r²SCAN+SOC gives a neutral Zr vacancy (next to 6 N) in Zr8Ge2C3N3 (P-3m1) (48-atom cell) an average DOS within approximately ±0.4 eV of the Fermi level of 0.279 states/eV per atom.
PBEsol predicts that Zr$_3$Ir (C2) has an average DOS within approximately ±0.4 eV of the Fermi level of 1.125 states/eV per atom.
v2-sregTM gives TiCu2 (Fd-3m) an average DOS within approximately ±0.4 eV of the Fermi level of 1.055 states/eV per atom, a spin polarisation of the electronic states near the Fermi level of 31.58 % and a largest on-site spin moment of 1.095 μ_B.
HSE12s gives $\mathrm{Zn_{Au}}$ in Sc$_4$Ir$_2$Au (R-3m) (1 in 4) an average DOS within approximately ±0.4 eV of the Fermi level of 0.491 states/eV per atom.
MS1 predicts that $\mathrm{Ag_{Fe}}$ (site 1 of 2) in 6H-BaFeO$_3$ (P6$_3$/mmc) (1 in 6) has an average DOS within approximately ±0.4 eV of the Fermi level of 0.112 states/eV per atom, a spin polarisation of the electronic states near the Fermi level of -41.63 %, a total spin magnetic moment of the cell of 16.98 μ_B and a largest on-site spin moment of 3.910 μ_B.
rVV10 predicts that $\mathrm{Sb_{Se}}$ (site 1 of 2) in VSe$_2$ (P6$_3$/mmc) (12.5% Sb) has an average DOS within approximately ±0.4 eV of the Fermi level of 0.593 states/eV per atom, a spin polarisation of the electronic states near the Fermi level of -5.19 %, a total spin magnetic moment of the cell of 2.956 μ_B and a largest on-site spin moment of 0.908 μ_B.
optB88-vdW gives $\mathrm{Al_{B}}$ in T2-phase Ta$_5$B$_2$Ge (25% Al) an average DOS within approximately ±0.4 eV of the Fermi level of 0.408 states/eV per atom.
r2SCAN predicts that Ni substituting for Si in La4Si2Sb (I-42d) (1 in 8) has an average DOS within approximately ±0.4 eV of the Fermi level of 0.657 states/eV per atom.
rev-vdW-DF2 predicts that W substituting for Nb (12-fold site) in Nb5Se4 (I4/m) (1 in 15) (remark: doubtful: the average over energy may be far from the value at the Fermi level itself, and can even change the other way) has an average DOS within approximately ±0.4 eV of the Fermi level of 0.586 states/eV per atom.
v2-sregTM predicts that CsCl-type RuAl has an average DOS within approximately ±0.4 eV of the Fermi level of 0.761 states/eV per atom.
PBEsol predicts that ZrAl3 (C2/m) (remark: doubtful: it relaxed to a cell whose proportions differ from the given one's by over 8%) has an average DOS within approximately ±0.4 eV of the Fermi level of 0.264 states/eV per atom.
HSE12s gives neutral $\mathrm{V_{S}}$ in Ti$_7$As$_2$S$_2$ (Imm2) (33-atom cell) an average DOS within approximately ±0.4 eV of the Fermi level of 0.533 states/eV per atom.
WC gives AuCu$_4$Mg$_2$Zn$_2$ (Imm2) an average DOS within approximately ±0.4 eV of the Fermi level of 0.282 states/eV per atom.
MS-PBEl predicts that NiAs-type SnCu has an average DOS within approximately ±0.4 eV of the Fermi level of 0.309 states/eV per atom.
r2SCAN predicts that $\mathrm{Al_{Si}}$ in Ti$_2$Mn$_2$Ir$_2$GaSi (P-4m2) (1 in 4) has an average DOS within approximately ±0.4 eV of the Fermi level of 0.417 states/eV per atom, a spin polarisation of the electronic states near the Fermi level of -52.92 %, a total spin magnetic moment of the cell of 4.657 μ_B and a largest on-site spin moment of 1.490 μ_B.
SCAN+rVV10 predicts that $\mathrm{Nb_{Zr}}$ (12-fold site) in Zr$_6$SiSb$_2$ (P31m) (1 in 18) has an average DOS within approximately ±0.4 eV of the Fermi level of 0.688 states/eV per atom.
rVV10 predicts that TaNi$_2$Te$_3$ (P2$_1$/m) has an average DOS within approximately ±0.4 eV of the Fermi level of 0.600 states/eV per atom.
rVV10 gives Ge substituting for S in 2H-NbS2 (P63/mmc) (1 in 16) an average DOS within approximately ±0.4 eV of the Fermi level of 0.575 states/eV per atom.
r2SCAN predicts that Hf$_6$CoGa$_2$ (P-62m) has an average DOS within approximately ±0.4 eV of the Fermi level of 0.932 states/eV per atom.
SOGGA gives Ti5CuSb2 (C2/c) an average DOS within approximately ±0.4 eV of the Fermi level of 1.185 states/eV per atom.
HISS predicts that $\mathrm{In_{Sn}}$ (site 1 of 2) in MoReSn$_2$S$_8$ (P1) (1 in 6) has an average DOS within approximately ±0.4 eV of the Fermi level of 0.200 states/eV per atom.
BEEF-vdW gives Sc$_{25}$Cd$_2$N$_{27}$ (R-3m) (far pair) an average DOS within approximately ±0.4 eV of the Fermi level of 0.222 states/eV per atom.
HSE06 predicts that neutral Ir on the Zn site in Mg2Ir5ZnB2 (P4/mbm) (supercell size: 40 atoms) has an average DOS within approximately ±0.4 eV of the Fermi level of 0.264 states/eV per atom.
SG4 predicts that Y$_2$AuP$_2$O (C2/m) has an average DOS within approximately ±0.4 eV of the Fermi level of 0.116 states/eV per atom.
r2SCAN gives $\mathrm{As_{Pd}}$ in C11b Ti$_2$Pd (1 in 9) an average DOS within approximately ±0.4 eV of the Fermi level of 0.740 states/eV per atom.
AM05 predicts that neutral $\mathrm{H_{i}}$ in BaZnIn$_6$ (P4/mmm) (32-atom cell) has an average DOS within approximately ±0.4 eV of the Fermi level of 0.303 states/eV per atom.
r²SCAN+rVV10 gives VCo$_2$NiSi$_5$ (P3m1) an average DOS within approximately ±0.4 eV of the Fermi level of 0.262 states/eV per atom.
v2-sregTM gives a neutral N interstitial in Sc2SnN (P63/mmc) (32-atom cell) an average DOS within approximately ±0.4 eV of the Fermi level of 0.346 states/eV per atom.
HISS+SOC gives La$_2$Ir$_2$Ga$_3$ (C2/m) an average DOS within approximately ±0.4 eV of the Fermi level of 0.411 states/eV per atom.
EV93 gives $\mathrm{Pd_{Zn}}$ in Ti$_2$ZnN (P6$_3$/mmc) (1 in 8) an average DOS within approximately ±0.4 eV of the Fermi level of 0.572 states/eV per atom.
r2SCAN predicts that $\mathrm{W_{Nb}}$ (site 4 of 4) in Ta$_2$Nb$_4$C$_3$ (Cm) (1 in 12) has an average DOS within approximately ±0.4 eV of the Fermi level of 0.330 states/eV per atom.
WC predicts that Y3Ir2RhZn3 (P-62m) has an average DOS within approximately ±0.4 eV of the Fermi level of 0.497 states/eV per atom.